Computed values

Compound & Symmetry & System & Theory & Result \\
\hline
MnCs2S2 & Ibam & - & r2SCAN & magnetization M 0.00 μB/atom \\
Pd2CoTh3 & Cmcm & ISPIN = 1 & r2SCAN & density 11.45 g/cc; E_coh 5.67 eV atom⁻¹; Fermi-level density of states 0.677 per eV per atom \\
SbTe5 & P2/m & - & HSE06, intrinsic part, bands filled at 300 K & spin Hall conductivity σ_SH from the HSE06 hybrid functional 303 ħ/e S/cm; HSE06 intrinsic SHC for a spin current polarized along its flow direction 186 ħ/e S/cm \\
KNbO2(SeO4)·H2O & P2_1/c & - & r2SCAN & max. principal κ_L (300 K, BTE, r2SCAN) 1.31 W/mK \\